Calculated properties

Task: estimate the r2SCAN meta-GGA result for an O atom (bonded to 1 In, 1 Ga and 1 Zn; 2.54 Å from the defect) at interstitial H (charge -1; as a hydroxyl; nearest metals Zn at 2.3 Å, Ga at 2.3 Å, In at 2.6 Å, In at 2.8 Å and In at 2.8 Å) in amorphous InGaZnO4 of low density (4.75 g/cm³) (remark: not checked against measurements; a learned potential made the glass; it may ionize in a larger cell; metals trap two of the electrons, and in HSE06 such forms are almost never as stable as charge +1; includes a lasting rearrangement of the glass; without the cell's charged background, about 0.2 eV higher per unit of positive charge; with the core hole its sign may differ).
Answer: O 1s binding energy shift in the initial-state approximation, relative to the O mean in the pristine film -0.37 eV and O 1s BE shift (initial state only, same atom, defective minus pristine) -0.35 eV